Simulation summary

* CuIr₂Tm₂(101) surface in Immm, orthorhombic: DFT-r2SCAN work function Φ 3.16 eV
* Fe10AlB3 in Fm-3m, (100) surface: DFT-r2SCAN work function Φ 4.41 eV
* HfNbGe in I4/mmm, (112) surface: DFT-r2SCAN work function Φ 4.30 eV
* Pt₃B₂(01-12) surface in R-3c, rhombohedral: DFT-r2SCAN work function Φ 5.28 eV
* SnZrCu₂(10-10) surface in P6₃/mmc, hexagonal: DFT-PBEsol work function Φ 4.82 eV
* Ni₈GeSi₇(001) surface in P-1, triclinic, NSP calculation: DFT-r2SCAN work function Φ 4.80 eV
* In₄Se₃S₂(100) surface in C2/m, monoclinic: r2SCAN+rVV10 work function Φ 4.97 eV
* Al₄Fe₅(301) surface in I4/mmm, tetragonal: DFT-r2SCAN work function Φ 4.62 eV
* Pd₄CaSi₂(201) surface in P4₂/mnm, tetragonal: DFT-r2SCAN work function Φ 4.04 eV
* Mo₂TaTi₂(10-14) surface in R-3m, rhombohedral: DFT-r2SCAN work function Φ 3.59 eV
* Al₂Ga₂Ce(001) surface in I4/mmm, tetragonal: DFT-r2SCAN work function Φ 2.82 eV
* Bi₅InZn₂(010) surface in Cm, monoclinic: r2SCAN+rVV10 work function Φ 4.23 eV